Crystal, Space group, Case, Theory, Remark, Result
Ni2PtCu5, I4/mmm, -, DFT-r2SCAN, -, density ρ 11.18 g/cm^3; mean distance to the closest neighbouring atom 2.495 Å; lattice parameter a 3.624 Å; lattice parameter c 14.25 Å; mean Pt-site bond distance (CN = 12) 2.592 Å
GaNiLa2O6, C2/m, spin polarization neglected, DFT-r2SCAN, -, relative energy E_rel (FM-initialized state taken as zero) 380.2 meV per Ni atom
Cd5Zn3Rb2P2As4, Fmm2, -, DFT-HSE06, -, calculated minimum direct band gap 0.912 eV
Sn2In2Te5, P3m1, P3m1 order with 36% unlike pairs, r2SCAN+rVV10, -, mean atomic volume 31.7 Å³/atom
AlY3Te6, R-3, at a pressure of 4 GPa, DFT (LDA), doubtful: the gap is so narrow that the bands may be crossed or inverted, calculated VBM–CBM gap 0.09 eV
TiBi2CaO6, R3, at a pressure of 8 GPa, DFT-PBEsol, -, median energy of optical transitions 5.744 eV
Pb5ZnSe6, C2/m, +3% uniaxial strain along [001], HSE12, -, calculated VBM–CBM gap 1.19 eV
VMoMnGe, F-43m, -, DFT-PBEsol, not the ground state, mean atomic volume 13.1 Å³/atom
ZnAg2Cu3, Cmmm, -, DFT-r2SCAN, -, "near-Fermi-level density of states (DOS, window half-width ≈ 0.4 eV) 0.276 states/eV per atom"
Nb5Ag3, Cmm2, -, DFT-r2SCAN, -, "near-Fermi-level density of states (DOS, window half-width ≈ 0.2 eV) 0.797 states/eV per atom"
Au2GaSb2, Cmc21, -, DFT-r2SCAN, -, "near-Fermi-level density of states (DOS, window half-width ≈ 0.2 eV) 0.404 states/eV per atom; Hill-averaged shear modulus G_H 21.23 GPa; Hill-averaged Young's modulus 57.59 GPa; ν_VRH 0.356; longitudinal acoustic velocity (polycrystalline average) 3.116 km/s; v_t (polycrystal) 1.473 km/s"
MoRu3, Pmm2, "+2% uniaxial strain along [010], other dimensions held", DFT-r2SCAN, -, calculated VBM–CBM gap 0.00 eV